Compound	Case	Method	Remark	Change in the electrostatic potential step (vacuum above minus below) [mV]	Switchable 2D polarization (half the magnitude of the change in the vertical dipole per area) [pC/m]
parallel two-layer GaS with the top layer sliding from BccB to CaaC over an AbbA bottom layer	compressed along the stacking direction at 1 GPa, stacking written bottom first, anions in caps	HSE06-D3(BJ) on r2SCAN+rVV10 geometries	not checked against measurements	22.5	0.100
bilayer of boron phosphide on MoSSe (S-Mo-Se from the bottom) sliding from AbA Bc to AbA Ca stacking	stacking order: bottom → top, anions: uppercase, in-plane lattices: strained to match	rev-vdW-DF2	not checked against measurements; only one of the two stackings is stable, so it can't switch	21.2	0.094
MoSSe bilayer undergoing AbA BcB → AbA CaC interlayer sliding, layers Se-Mo-S (lower) and S-Mo-Se (upper) counted from the bottom	biaxial strain ε = +4%, site order: bottom to top, uppercase = anion	HSE06-D3(BJ) on r2SCAN+rVV10 geometries	not checked against measurements	139.5	0.617